Computed values

compound; space group; case; theory; remark; result
gas-phase oxidative addition WCp2 + CH4 → WH(CH3)Cp2; -; -; r²SCAN-D4//ωB97X-D3(BJ); "the same calculation in ωB97M-V missed its lab check on activation energies; DFT didn't confirm the whole path; strong spin-orbit coupling is left out"; transition-state enthalpy at 298 K (relative to the separated reactants, singlet path, step 2 of 2) 32.4 kJ/mol
reaction Ru(cymene)* → Ru* + cymene* on Ru(10-11); -; cymene: p-cymene; rev-vdW-DF2; "this method missed its lab check; the path may rise further; only an estimate, as no saddle converged"; activation barrier from the adsorbed reactant 1.16 eV
gaseous InCl2(OEt); -; name: dichloro(ethoxo)indium; ωB97M-V//ωB97X-D3(BJ); -; "O 2p share of the orbital emptied by vertical ionization 73 %; C 2p share of the orbital emptied by vertical ionization 12 %; H 1s share of the orbital emptied by vertical ionization 8 %; root-mean-square radius of the orbital emptied by vertical ionization 1.4 Å"
silicon (100) surface (2×1) whose dimers each carry one hydrogen atom and one NH2 group, with all the groups on the same side of the row; -; "Cl atom (bonded to Zr; one of 4 alike) of intact adsorbed ZrCl4, areal coverage of 0.85 per square nanometer"; r²SCAN ΔSCF on r²SCAN+rVV10 geometries; its lab check passed, but had no case like this; core-level Cl 2p3/2 binding energy (from the vacuum level of the adsorbate-free surface, calibrated to one measured line) 202.67 eV
Co at the symmetric Σ9 (114)[1-10] tilt GB in W (bcc); -; substitutional at W site, 4.69 solute atoms/nm²; LDA + Landauer transport; "the same calculation in r2SCAN missed its lab check on pure metals' clean boundaries; what a magnetic solute adds depends strongly on the functional; the functionals differ on the solute's moment; may not be converged; its magnetic state is unsure"; "specific resistance added to the clean boundary's 0.36 fΩ m²; specific resistance 1.55 fΩ m²; mean electron reflection probability 60.5 %; Landauer conductance per area 0.3909 ×10¹⁵ S/m²"
C on Si's site near the interface of SiO2 on 4H-SiC(1-100); -; 2.0 Å into the 4H-SiC from interface 1, at a site bonded to 4 C; TASK; "one site in one model; the same calculation in HSE06 missed its lab check"; "effective correlation energy U (charge 0) 2.02 eV; effective correlation energy U (charge -1) 0.76 eV"
SiCl adsorbed on Si-terminated CoSi2(111) precovered with 10.8 O per nm²; -; 1.12 nm² cell; RPBE//rev-vdW-DF2; "the same calculation in rev-vdW-DF2 missed its lab check on clean surfaces; the surface itself rearranges; the layer rearranges into a lower form than its reference; an adsorbed state may be short-lived; the layer has a lower arrangement that the search missed; may include a further rebuilding of the surface"; "formation energy (against SiH4(g), HCl(g) and H2(g)) -0.59 eV; change in adsorption energy from the clean surface (positive if weaker) 0.60 eV"
Si2N2O/Si(001); -; "N atom (bonded to 3 Si at 1.77 to 1.83 Å; 0.1 Å into the Si from the interface) in a stack"; PBEsol ΔSCF on HSE06 geometries; "atoms' shifts narrowly missed their lab check; one small model of the interface; includes this model's interface dipole"; "core-level N 1s binding-energy shift (relative to the mean line inside the amorphous Si2N2O) -0.09 eV; initial-state part of the N 1s shift (relative to the mean line inside the amorphous Si2N2O) 0.74 eV; final-state (screening) part of the N 1s shift (relative to the mean line inside the amorphous Si2N2O) -0.83 eV"
reaction CCCC* → 2 C2* on Al-terminated γ-TiAl(110); -; -; rev-vdW-DF2; not checked against measurements; reaction energy (each species adsorbed separately) 0.16 eV
Al on W's site in amorphous W2N; -; mean over sites; RPBE on r²SCAN geometries; "not checked against measurements; a learned potential made the glass"; substitution energy (against bulk Al and bulk W) -0.59 eV
low-density a-SiO2; -; reaction Si-O + H2O → Si-OH + H-O of one molecule with one Si-O bond, in the transition-state structure for one 1.63 Å bond of the attacked SiO4 unit, selected for a low-energy TS, the leaving O bridging 2 Si at an angle of 125°; r²SCAN+rVV10; the glass is a bond-switching model; "Bader charge of the attacked Si 3.26 e; Bader charge of the leaving O -1.55 e; Bader charge of the molecule's O -1.39 e; Bader charge of the transferred H 0.66 e"
wurtzite BeO; P63mc, No. 186; Mo_Be defect; r2SCAN meta-GGA; -; "Bader charge of the Mo atom (defect charge +4) 2.81 e; Bader charge of the Mo atom (defect charge +3) 2.54 e; Bader charge of the Mo atom (defect charge +2) 2.20 e; Bader charge of the Mo atom (defect charge -1) 0.84 e; Bader charge of the Mo atom (defect charge -2) 0.23 e; Bader charge of the Mo atom (defect charge -3) -0.55 e"
monoclinic HfO2; -; (Si_Hf + V_Hf) complex, charge -3, spin 1/2, about C1 symmetry, nucleus: Hf with 7 O at 2.02 to 2.26 Å, 3.65 Å from the atom with the most spin; PBEsol on HSE06 geometries; -; net spin on the atom (in its Voronoi cell) -0.001 electrons
hydroxylated monoclinic ZrO2(-111), with 4.5 bridging OH per nm²; -; "band of the O-H stretch of OH bonded to two Zr (the higher in wavenumber of 2 such; one mode per cell) at the reacting site after the step O-H* + MoO2Cl2 → O-MoO2Cl* + HCl, 1.3 nm² cell"; DFT (PBEsol); "not checked against measurements; the product may have lower forms"; infrared intensity (per cell, field normal to the surface) 20 km/mol
wurtzite AlN; P63mc; Mo on Al's site, charge +1, 2 unpaired electrons, no free-carrier scattering, 1e20 defects/cm³, 300 K, relaxation-time approximation; r²SCAN + T-matrix and Boltzmann transport; "this method missed its lab check on dopants that give free carriers; the defect's scattering is probably a little low; leaves out scattering by the defect's spin or reorientation"; "phonon frequency (below which 50% of the heat is carried) 5.9 THz; phonon mean free path (below which 50% of the heat is carried) 81 nm"
Co (0001), bare; -; "reaction Hf(NMe2)4 → Hf(NMe2)3* + NMe2* (Hf(NMe2)4 = tetrakis(dimethylamido)hafnium) at a full inhibitor layer of butanethiol (bound by BuSH → C4H9S* + ½ H2; 6.1 per nm²), less one molecule per cell,, 1.47 nm² supercell, gas pressure 10 Pa"; transition-state theory on r²SCAN+rVV10; "not checked against measurements; a structure isn't fully relaxed; a surface atom is drawn up, over an unknown barrier; from a constrained structure, not a true saddle; with estimated vibrations"; "log10 of the prefactor of the reaction from the adsorbed state in s⁻¹ (250 °C) 9.9; log10 of the rate constant of the reaction from the adsorbed state in s⁻¹ (250 °C) -32.1"